- amorphous InGaZnO4 (cooled at 270 K/ps), O atom (neighbours Ga at 1.82 Å (which has 4 O), In at 2.11 Å (5 O), In at 2.12 Å (4 O); 2.46 Å from the defect) at an O vacancy with one H 3.0 Å away (charge 0; as H on metal; the missing O was bonded to 1 In, 1 Ga and 1 Zn; the metals nearest to the vacant site are Zn at 1.7 Å, In at 2.1 Å, Ga at 2.5 Å, Zn at 3.2 Å and Zn at 3.5 Å): HSE06 on r2SCAN geometries (remark: a learned potential made the glass; this form is never the stable one in HSE06) spin-up minus spin-down s-electron count in the atomic PAW sphere 0.005 electrons, p-orbital spin population in the atom's PAW sphere 0.053 electrons